Simulation summary

r²SCAN+U run on hexagonal CuCoO2 (space group P6_3/mmc) finished: ρ = 6.52 g/cm3, energy relative to the most stable decomposition products = -16 meV/atom
DFT (r2SCAN) run on orthorhombic Ta2RuAu (space group Pmma) finished: ρ = 16.42 g/cm3, energy relative to the most stable decomposition products = 112 meV/atom, cohesive energy per atom = 6.58 eV atom⁻¹, density of states at the Fermi level = 0.64 per eV per atom
optB86b-vdW run on orthorhombic Nb2MoSiTe6 (space group Pnma) finished: ρ = 7.00 g/cm3, energy relative to the most stable decomposition products = 4 meV/atom
r²SCAN+rVV10 run on rhombohedral CaSb2Te4 (space group R-3m) finished: ρ = 5.70 g/cm3, energy relative to the most stable decomposition products = 42 meV/atom, cohesive energy per atom = 3.13 eV atom⁻¹
DFT (r2SCAN) run on tetragonal Y2MgAs2Te (space group P4/nmm) finished: ρ = 5.26 g/cm3, energy relative to the most stable decomposition products = 43 meV/atom, cohesive energy per atom = 4.52 eV atom⁻¹, density of states at the Fermi level = 0.03 per eV per atom
r²SCAN+rVV10 run on Li4CuGa2SbS8 (space group Pc) finished: ρ = 3.16 g/cm3, energy relative to the most stable decomposition products = 21 meV/atom, cohesive energy per atom = 3.71 eV atom⁻¹
r²SCAN+rVV10 run on monoclinic Sr2SnSe3 (space group C2/m) finished: ρ = 4.98 g/cm3, energy relative to the most stable decomposition products = 49 meV/atom, cohesive energy per atom = 4.28 eV atom⁻¹
DFT (r2SCAN) run on tetragonal GdAg8Hg16Ga7S32 (space group P-42m) finished: ρ = 6.19 g/cm3, energy relative to the most stable decomposition products = 36 meV/atom, cohesive energy per atom = 2.78 eV atom⁻¹
r²SCAN+rVV10 run on monoclinic K3BiO (space group Cm) finished: ρ = 3.63 g/cm3, energy relative to the most stable decomposition products = 20 meV/atom, cohesive energy per atom = 2.61 eV atom⁻¹
revTPSS run on cubic LaIr2 (space group Fd-3m) finished: ρ = 15.57 g/cm3, density of states at the Fermi level = 0.34 per eV per atom
DFT (r2SCAN) run on orthorhombic BaCuInS3 (space group Cmcm) finished: ρ = 5.13 g/cm3, energy relative to the most stable decomposition products = 46 meV/atom, cohesive energy per atom = 4.07 eV atom⁻¹
DFT (r2SCAN) run on K2SnO2 (space group P212121) finished: ρ = 3.50 g/cm3, energy relative to the most stable decomposition products = -12 meV/atom, cohesive energy per atom = 3.69 eV atom⁻¹